Simulation summary

| Formula | System | Theory | Remark | Trap energy E_T − E_V for the +1/-1 transition, with respect to the GaAs valence band [eV] |
|---|---|---|---|---|
| interstitial H near the Al2O3–GaAs(001) interface (As-terminated GaAs) | 3.5 Å into the amorphous Al2O3 from interface 2, the lower As-terminated (001) face of GaAs against Al2O3, bonded to 1 O at charge +1, bonded to 1 Al at charge -1 | r²SCAN | one site in one model; one charge is only metastable; the same calculation in HSE06 missed its lab check | -0.55 |